Formula; Space group; Theory; Average bond length from Pd to its 2 closest atoms [Å]
Ca8Pd3Au3Zn2; Fmm2; r²SCAN; 2.712